HSE06 on r2SCAN geometries run on amorphous In-Ga-Zn oxide (In:Ga:Zn = 1:3:2), O atom (bonded to 2 Ga and 1 Zn; 2.70 Å from the defect) at an O vacancy holding two H (charge +2; as one H on metal and a hydroxyl; the missing O was bonded to 1 In, 1 Ga and 2 Zn; nearest metals Ga at 1.7 Å, Zn at 2.1 Å, Zn at 2.3 Å, In at 2.8 Å and Ga at 3.5 Å) (remark: such values missed their lab check; a learned potential made the glass) finished: oxygen-17 quadrupolar coupling C_Q = 5.16 MHz
transition-state theory on ωB97M(2)//PBE0-D3(BJ) with Lindemann falloff run on gas-phase reaction Si(CH3)3(N(C(CH3)(NCH(CH3)2))(CH(CH3)2)) → Si(CH3)3(N(C(CH3)(NH))(CH(CH3)2)) + CH3CHCH2 (remark: the same calculation in ωB97M-V missed its lab check on main-group rates) finished: log10(k_uni/s⁻¹) at 300 °C, 100 Pa N2 buffer gas = -12.3
DD-PBE0 on HSE06 geometries run on InGaZnO4 (P2/m), Tc dopant on a Ga site, Ga/Zn row ordering, q = +2, S = 1, near-Cs symmetry finished: integrated spin density summed over all Ga sites = 0.01 electrons, integrated spin density summed over all In sites = 0.01 electrons, integrated spin density summed over all O sites = 0.49 electrons, integrated spin density summed over all Tc sites = 1.49 electrons, integrated spin density summed over all Zn sites = 0.01 electrons
PBE0-D3(BJ)/SMD//B3LYP-D4 with no outer waters run on aqueous conversion of [NbO(C4H4O6)(OH)2]⁻ (distorted octahedral, singlet, ligand bound by 1 alcohol OH and 2 carboxyl O, protonated at alcohol O and coordinated alcohol O) to [NbO(C4H3O6)(OH)(H2O)]⁻ (octahedral, singlet, ligand bound by 1 alcohol O and 2 carboxyl O, protonated at alcohol O), balanced by liquid water; ligand, in any protonation state: L-tartrate (remark: not checked against measurements) finished: Gibbs energy change under standard-state conditions at 25 °C = 8.5 kJ mol⁻¹
hybrid DFT (HSE06) run on O vacancy in the vicinity of the a-InGa3Zn2O8/a-Al2O3 interface, 5.2 Å from interface 1 in a-Al2O3, coordinated by 4 Al (remark: one site in one model; one charge is only metastable; a lower structure may be missing; this method missed its lab check; includes rebonding) finished: ΔQ = (Σ mi ΔR_i²)^½ between charge states +2 and 0 = 9.0 amu^½ Å
LAK on r2SCAN geometries run on a-In–Ga–Zn–O with cation ratio In:Ga:Zn = 3:1:2, O atom (bonded to 3 In; 3.53 Å from the defect) at an O vacancy (charge 0; the missing O was bonded to 1 In, 1 Ga and 2 Zn; nearest metals Ga at 1.8 Å, Zn at 1.9 Å, Zn at 2.4 Å, In at 2.5 Å and In at 3.4 Å) (remark: such values missed their lab check; a learned potential made the glass) finished: oxygen-17 quadrupolar coupling C_Q = 4.03 MHz
ωB97X-D3(BJ) run on GeCl2 + CH3 → GeCl + CH3Cl (abstraction, gas phase) finished: 298 K reaction entropy at 1 bar = -10.8 J/(mol K), zero-point vibrational energy contribution to the heat of reaction = 18.6 kJ mol⁻¹
LAK on r2SCAN geometries run on a-In–Ga–Zn–O with cation ratio In:Ga:Zn = 1:2:1, O atom (bonded to 3 Ga; 2.93 Å from the defect) at an O vacancy (charge 0; the missing O was bonded to 1 In and 2 Ga; nearest metals Ga at 1.4 Å, In at 1.7 Å, Ga at 2.9 Å, Zn at 3.3 Å and Ga at 3.4 Å) (remark: such values missed their lab check; a learned potential made the glass) finished: oxygen-17 quadrupolar coupling C_Q = 3.40 MHz
PBE0-D3(BJ) run on gaseous SiMe3(CH2SiMe3) finished: dipole moment of the molecule, μ = 0.15 D, HOMO level = -7.72 eV, computed energy difference between the LUMO and the HOMO = 7.41 eV, E_ZPVE = 654.0 kJ mol⁻¹, standard molar entropy at 298 K = 516 J/(mol K), wavenumber of the strongest IR-active mode in the harmonic approximation = 858 cm⁻¹
r2SCAN+rVV10 run on a-Al2O3 with OH coverage of 7.2 nm⁻², surface Al atom (bonded to 4 O, and to Si of the adsorbate; 1.6 Å below the adsorbate-free surface's top heavy atom) beside reacted SiCl2 (turned into Cl2HOSi (with OH from the slab, on Al)), adsorbed at a surface density of 0.90 × 10¹⁴ per cm² (remark: one small patch, and a learned potential made the glass; the surface is metastable, as it has a lower form; other products may be lower) finished: shortest Al-O bond distance = 1.79 angstrom, maximum bond distance r_max(Al–O) = 1.96 angstrom, bond length between surface Al and adsorbate Si = 2.48 angstrom
HSE06 on r2SCAN+rVV10 geometries run on monoclinic ZrO2, space group P21/c, with Ce substituted on 6.25% of the cation sublattice, in-plane lattice fixed to the polar phase's (001) plane at -2% biaxial strain, most stable orientation of this phase, one Zr30Ce2O64 special quasirandom structure (remark: not checked against measurements) finished: top of the occupied states relative to that of the polar orthorhombic Pca2_1 film, anion-aligned = -0.14 eV, CBM relative to the polar Pca21 film's CBM, anion-aligned = 0.09 eV
DFT (r2SCAN) run on polar Pca2₁ HfO2 with cation-site Ta and anion-site N fractions of 6.25% and 3.12% respectively, stress-free, one Hf30Ta2O62N2 SQS, monodomain, 1 = long axis, 3 = polarization direction with fluorite as the nonpolar reference (remark: not checked against measurements) finished: C44 = 97 GPa, C55 = 92 GPa, C66 = 134 GPa
hybrid DFT (HSE06) run on zinc-blende AlAs (F-43m), interstitial Pd, with the pure elements as reservoirs (remark: a lower state may be missing; a hybrid suits this metal reservoir poorly; not checked against measurements) finished: midgap formation energy = 0.46 eV, defect charge state q (EF at midgap) = 0.00 e, defect formation energy ΔHD,q (q = +1, EF = EV) = 0.22 eV, defect formation energy ΔHD,q (q = 0, EF = EV) = 0.46 eV
PBEsol ΔSCF on r2SCAN+rVV10 geometries run on fluorinated monoclinic HfO2(-111) surface (18.3 F/nm²), surface F atom (bonded to Hf; 0.5 Å below the adsorbate-free surface's top heavy atom) beside intact adsorbed MoO2Cl2, adsorbed at a surface density of 0.76 × 10¹⁴ per cm² (remark: its lab check passed, but had no case like this; the surface is metastable, as it has a lower form; a bond of the surface opens) finished: F 1s XPS binding energy referred to the vacuum level of the surface before adsorption and calibrated to a single measured peak = 691.04 eV
BEEF-vdW on rescaled rev-vdW-DF2 geometries run on outward hopping of atomic N at the Cu(100) facet, nitrogen at 1.7 atoms per nm², moving from its lowest energy minimum at depths of 2.15 to 4.3 Å to its lowest at depths up to 2.15 Å finished: overall electronic energy barrier (w/o ZPVE) = 0.86 eV
RPBE//r2SCAN+rVV10 run on 4H-SiC(0001) slab whose top-layer Si atoms are each capped with a single H, etch step (*C)3SiH + CF3(g) → (*C)3Si• + CHF3(g) (CF3• taking H), 0.98 nm² surface cell (remark: r2SCAN+rVV10 missed its lab check on barriers; on the hexagonally stacked one of this polytype's two terraces; semilocal DFT tends to lower or remove radicals' barriers) finished: energy barrier from the adsorbed reactants to the transition state = 0.12 eV, transition-state energy relative to the separated reactants = 0.21 eV, energy barrier for the back reaction from the adsorbed product complex = 0.99 eV, max(E_later − E_earlier) over all pairs of states on the reaction pathway, desorption included = 0.21 eV
B2GP-PLYP-D3(BJ)//ωB97X-D3(BJ) run on the gas-phase dissociative electron attachment e⁻ + SnCl2(thf) → SnCl(thf) + Cl⁻, thf: tetrahydrofuran (remark: not checked against measurements) finished: 0 K thermochemical limit for the reaction = 0.61 eV
transition-state theory on r2SCAN+rVV10 run on pristine W(110), reaction W-[C2H6Si]* + HfCl4 → W-HfCl3* + [C2H6Si]Cl* at a full inhibitor layer of dichlorodimethylsilane (bound by SiMe2Cl2 → SiC2H6* + 2 Cl*; 2.0 per nm²), 1.48 nm² surface unit cell, gas-phase pressure of 10 Pa (remark: not checked against measurements; from a constrained structure, not a true saddle; the product can fall back, so it assumes a further step that takes 1 s; with estimated vibrations) finished: base-10 logarithm of the per-site net rate in s⁻¹ at 150 °C, assuming no competing reactions = -23.8, base-10 logarithm of the per-site net rate in s⁻¹ at 250 °C, assuming no competing reactions = -21.9, base-10 logarithm of the per-site net rate in s⁻¹ at 350 °C, assuming no competing reactions = -20.6
PBEsol on rescaled r2SCAN geometries run on NiSi2 (Fm-3m), free-standing 1.66 nm diameter [110] nanowire, 63 atoms per repeat, as Ni21Si42 (remark: not checked against measurements) finished: per-atom excess energy E_exc vs. bulk (0 K) = 0.308 eV atom⁻¹, excess energy per unit nominal surface area at 0 K = 1.56 J m-2
DFT (PBEsol) run on Ru_n (n = 5) on an α-cristobalite SiO2(101) slab carrying 4.9 surface Si-CH3 units per nm², most favorable adsorption geometry found, cluster unreacted with the surface (remark: the same calculation in r2SCAN+rVV10 missed its lab check) finished: energy per atom above the bulk-metal reference = 3.44 eV, Eb = (E_slab + n E_atom − E_cluster/slab)/n = 4.33 eV
RPBE//rev-vdW-DF2 run on cyclo[CCH(O)CH2CHCHCH](ads) on Ru(10-11) (remark: the same calculation in rev-vdW-DF2 missed its lab check) finished: E_form (ref. H2O(g), CH4(g), H2(g)) = 7.46 eV
DFT (r2SCAN) run on a-In–Ga–Zn–O with cation ratio In:Ga:Zn = 5:1:3, Zn atom (bonded to 4 O; 3.87 Å from the defect) at an O vacancy holding two H (charge +2; as one H on metal and a hydroxyl; the missing O was bonded to 2 In and 1 Zn; nearest metals In at 2.0 Å, In at 2.1 Å, Zn at 2.3 Å, In at 3.2 Å and Zn at 3.3 Å) (remark: not checked against measurements; a learned potential made the glass; without the cell's charged background, about 0.2 eV higher per unit of positive charge; with the core hole its sign may differ) finished: Zn 1s XPS binding energy shift (initial-state approximation) referenced to the mean of all Zn sites in the defect-free film = 0.26 eV, initial-state contribution to the Zn 1s binding energy shift, referenced to the same atom with no defect present = 0.02 eV
PBEsol ΔSCF on r2SCAN geometries run on 2H-WSe2 (P63/mmc), defect pair of a Se-site vacancy and an O dopant on a Se site, 2H polytype, at the measured lattice, charge 0, atom: Se with 3 W at 2.52 to 2.56 Å and 1 O at 3.21 Å, 3.2 Å from the defect (remark: such values missed their lab check, which had only other elements) finished: Se 3d BE shift vs. pristine crystal = 0.04 eV
CCSD(T)//ωB97X-D3(BJ) run on gas-phase dissociative ionization e⁻ + Ir(allyl)(CO) → Ir(allyl) + CO⁺ + 2 e⁻ (remark: not checked against measurements) finished: 0 K thermochemical limit for the reaction = 16.45 eV